Crystal & Symmetry & Case & Theory & Result \\
\hline
Pb$_{2}$TiSnO$_{6}$ & Amm2 & shear strain of +6.75% between the [001] and [010] directions & DFT-PBE & mean distance to the nearest neighbour 2.048 Å; shortest distance from Ti to its first shell of neighbours 1.779 Å; longest distance from Ti to its first shell of neighbours 2.036 Å \\
W$_{3}$MoSSe$_{7}$ & P3m1 & - & DFT (LDA) & calculated band gap 0.74 eV \\